Formula & System & Functional & Remark & Nuclear quadrupole coupling constant C_Q of ⁷¹Ga [MHz] & η (EFG) \\
\hline
amorphous In-Ga-Zn-O (In:Ga:Zn = 2:3:1) & Ga atom (bonded to 5 O; 3.91 Å from the defect) at interstitial H (charge -1; as H on metal; nearest metals In at 1.8 Å, Ga at 1.9 Å, In at 2.5 Å, Zn at 2.6 Å and In at 3.2 Å) & r²SCAN & such values missed their lab check; a learned potential made the glass; usually not the lowest form at this charge & -14.7 & 0.66 \\
indium gallium oxide (amorphous, 3 In per 1 Ga) & Ga atom (neighbours O at 1.90, 1.98, 1.99, 2.03, 2.05 and 2.11 Å; nearest metal In at 3.04 Å; 2.22 Å from the defect) at interstitial H (charge +1; as a hydroxyl; nearest metals Ga at 2.2 Å, In at 2.6 Å, In at 3.0 Å, Ga at 3.1 Å and In at 3.2 Å) & r²SCAN & such values missed their lab check; a learned potential made the glass & -15.8 & 0.81 \\